{"compound": "Ti(CH3)Cl3 adsorbed on Si-terminated C54-TiSi2(111) precovered with 17.6 H per nm²", "system": "1.36 nm² cell", "method": "rev-vdW-DF2", "remark": "the surface itself rearranges; the layer rearranges into a higher form than its reference, and a lower one may exist; it may split as it lands; the layer has a lower arrangement that the search missed; the search may have missed a lower arrangement of the layer; may include a further rebuilding of the surface", "shortest bond from adsorbate Ti to surface Si [Å]": 2.47, "shortest bond from adsorbate Ti to surface Ti [Å]": 3.05, "shortest bond from adsorbate C to surface Si [Å]": 1.97, "shortest bond from adsorbate Cl to surface Ti [Å]": 2.48, "Ti-C bond length within the adsorbate [Å]": 2.51, "longest C-H bond length within the adsorbate [Å]": 1.11}